Simulation summary

formula, observed, theory, Vickers hardness (empirical estimate) [GPa], longitudinal speed of sound in a polycrystal [km/s], transverse speed of sound in a polycrystal [km/s], elastic Debye temperature [K]
indium(III) arsenide, "Knoop hardness = 3.84 GPa (sphalerite, 25 g load), longitudinal speed of sound = 4.35 km/s, transverse speed of sound = 2.35 km/s, Debye temperature = 247 K (zinc blende)", PET-OMAD-S (machine-learned potential), 3.970, 4.003, 2.172, 236.9
gallium antimonide, "Knoop hardness = 4.48 GPa (sphalerite, varies by 0.27 GPa with indenter orientation), longitudinal speed of sound = 4.26 km/s (298 K), transverse speed of sound = 2.52 km/s, Debye temperature = 269 K", PBEsol, 4.661, 4.084, 2.353, 254.6